We ran r²SCAN on skutterudite LaRu4As12 and found that its incompressibility is 137 GPa.